1. β-trisilicon tetranitride, pair made of a vacant Si site and an interstitial O atom (Va_Si–O_i), spin-1/2 center with charge -3, near-Cs symmetry: DD-PBE0 on HSE06 geometries summed spin population Σρ(N) 0.36 electrons, summed spin population Σρ(O) 0.61 electrons, summed spin population Σρ(Si) 0.04 electrons